Simulation summary

At the r2SCAN level, MgHg2Hf3Ti3Ag3 in #35 (uniaxial [010] strain of +1%) shows an a of 4.336 Å, a b of 13.21 Å, a unit cell dimension c of 8.033 Å, a theoretical density of 10.31 g/cc, an average nearest-neighbor distance of 2.888 Å and a minimum distance from Mg to its nearest neighbors of 2.819 Å.